Fe3HoGe2 [P6_3/mmc] by r2SCAN+DMFT at 600 K with a fixed double counting -> resistivity change with the assumed scattering rate scaled by 0.1 9 %, DMFT power factor in the paramagnetic state at 600 K 3.0 μW/(cm K²), paramagnetic-state electron thermal conductivity at 600 K from dynamical mean-field theory 6.7 W m-1 K-1
wadeite-type TiRb2Si3O9 by DFT-r2SCAN -> bulk modulus B_0 80 GPa
IrCs2OCl5 [Cmcm] by DFT-HSE06 -> theoretical E_gap 2.87 eV
PtZnGe [Pnma] by DFT-r2SCAN -> bulk modulus B_0 95 GPa
NaRbO [P4/nmm] by DFT-HSE06 -> theoretical E_gap 3.81 eV
Ag2SbTe3 [Immm] by r2SCAN+rVV10, with independent particles -> extinction coefficient κ of the film at a wavelength of 365 nm 3.22, film refractive index at 365 nm 1.56
ZnCu2O4 [I4_1/amd] by r2SCAN+U -> κ_ph,a (300 K, r2SCAN+U BTE) 32.90 W m-1 K-1, b-axis κ_L at 300 K from the phonon BTE with r2SCAN+U 32.90 W m-1 K-1, phonon thermal conductivity in the c direction at 300 K from the BTE with r2SCAN+U force constants 7.15 W m-1 K-1, largest principal value of the r2SCAN+U BTE lattice thermal conductivity tensor at 300 K 32.90 W m-1 K-1, mean free path at which the normalized cumulative κ_ph reaches 0.5 at 300 K in r²SCAN+U BTE calculations 50.3 nm, r2SCAN+U BTE mean phonon thermal conductivity at 300 K neglecting phonon-isotope scattering 25.35 W m-1 K-1
ZrAg2TeO6(02-21) surface [R-3] by DFT-r2SCAN (remark: may be polar) -> E_surf 1.22 J m⁻²
GaZn2CuTe4 [I-42m] by AMSET without the carriers' screening of phonons (r2SCAN's bands fitted to HSE06's, with spin-orbit coupling) -> p-type carrier mobility at 600 K computed with AMSET 59 cm²/Vs, p-type PF_max (AMSET, 600 K) 19.5 μW/(cm K²), thermoelectric power from AMSET for 10¹⁹ holes/cm³ at 600 K 355 μV K⁻¹, p-type zT_max at 600 K for an assumed κ_lat 0.72, AMSET-calculated p-type mobility at 600 K along the axis with the second-highest mobility 58 cm²/Vs, 1/τ_POP (holes, pure crystal, 600 K) 57.5 per ps
Cu2Ba2Na3 [R-3m] by rev-vdW-DF2 -> ρ 2.93 g/cm³, energy relative to the most stable decomposition products 33 meV atom⁻¹, electronic density of states at the Fermi level N(E_F) 0.66 per eV per atom
FeSc2Si2 [C2/m] by DFT-r2SCAN -> ρ 4.07 g/cm³, energy relative to the most stable decomposition products -6 meV atom⁻¹, electronic density of states at the Fermi level N(E_F) 0.39 per eV per atom
Zn4CaLi8 [I4/mmm] by DFT-r2SCAN -> bulk modulus B_0 29 GPa
Nb2AlC MAX phase [P63/mmc] by DFT-PBEsol -> room-temperature resistivity 16.2 micro-ohm cm; vs experiment: resistivity 29.4 μΩ cm (ceramic)
ordered ZnTe0.25S0.75 [P-43m] by r2SCAN+rVV10 -> maximum M_2 (longitudinal acoustic mode) 2.84 10⁻¹⁵ s³/kg, highest value of the Brillouin figure n⁷p²/(ρv) 58.0 10⁻⁹ m² s/kg, orientation-averaged dn/dp -0.06 10⁻³ per GPa, maximum stress-optic coefficient 20.79 per TPa
DyK2Cl5 [Pnma] by r2SCAN+rVV10 -> bulk modulus B_0 26 GPa
CdP4 [P2_1/c] by r2SCAN+rVV10 -> ρ 3.85 g/cm³, energy relative to the most stable decomposition products -30 meV atom⁻¹, cohesive energy 3.24 eV per atom; vs experiment: density 3.9 g/cm³ (monoclinic)